When an In vacancy near the interface of Al2O3 on In0.5Ga0.5As(110) (7.0 Å into the In0.5Ga0.5As from interface 2, the lower (110) face of In0.5Ga0.5As against Al2O3, at a site bonded to 4 As) is calculated with HSE06 (remark: one site in one model; a metastable level; this method missed its lab check; includes rebonding), the vertical level above valence band of In0.5Ga0.5As (charge -2 to -1) is 0.07 eV, the relaxation energy after the vertical transition (charge -2 to -1) is 0.35 eV and the mass-weighted displacement ΔQ between the charge states (-1/-2) is 19.5 amu^½ Å.